{"compound": "H at the Σ3 (111)[1-10] symmetric tilt grain boundary in fcc Cu", "system": "one solute atom per 0.66 nm²", "method": "RPBE", "remark": "the same calculation in r2SCAN missed its lab check", "segregation energy from an interstitial site in bulk Cu (negative if bound) (most stable site) [eV]": 0.00}